First-principles data

| compound | system | functional | remark | result |
|---|---|---|---|---|
| NbRh$_{3}$(100) on As$_{2}$Te$_{3}$(001) | - | r2SCAN+rVV10 | - | shortest interatomic distance across the interface 2.35 Å; interface dipole Δ 0.49 eV |
| Hg$_{0.125}$Mg$_{0.875}$Se$_{0.5625}$Te$_{0.4375}$/Cd$_{0.0625}$Mg$_{0.9375}$S$_{0.75}$Te$_{0.25}$ interface, coherently strained to (001)-oriented Hg$_{0.3125}$Mg$_{0.6875}$Se | - | HSE06 with spin–orbit coupling | - | CBM of the second layer relative to the first layer 0.498 eV; VBM of the first layer relative to the second layer 0.352 eV; computed bandgap of the first layer 2.084 eV; computed bandgap of the second layer 2.934 eV |
| RhSi/BeTe(110) | - | r2SCAN | - | interfacial energy per unit area (γ$_{int}$) 1.51 J/m^2 |
| bilayer ZrTiTe4 | - | r2SCAN+rVV10 | - | normal interface stiffness (K$_{nn}$) 57.0 GPa/nm; k$_{s}$ 22.4 GPa/nm; interlayer gap d$_{gap}$ (nucleus to nucleus) 3.170 Å |
| I-42d AgGaS2(110) on I-42d ZnGeP2(110) | - | r2SCAN+rVV10 with dielectric-dependent hybrid r2SCAN band edges | this method missed its lab check | VBM of the film relative to the substrate -0.93 eV; CBM of the film relative to the substrate -0.15 eV |
| crystalline Nb$_{3}$Ir electrode on amorphous HfSiO$_{4}$, with 7 O/nm² at the interface | - | r2SCAN | a learned potential made the glass | vacuum work function of the electrode cleaved from the insulator 4.889 eV; unrelaxed work of separation 2.127 J/m^2 |
| Sc in place of Ni at the interface of NiSi(101) on Si(111) | 1.95×10¹⁴ per cm² | HSE06 | another sort of site lies lower; a lone dopant may differ; an idealized interface; the same calculation in r2SCAN failed its lab check | electron SBH 0.39 eV; Schottky barrier height to p-type material, φ$_{Bp}$ 0.77 eV |
| TaC/AlP(001) | - | r2SCAN with HSE06 band edges | this method failed a lab check: a barrier's change between two contacts on one III–V crystal; this method failed a lab check: a barrier's change between two nitrides or other such compounds on Si or Ge | barrier height Φ$_{Bn}$ 0.51 eV; barrier height Φ$_{Bp}$ 1.75 eV |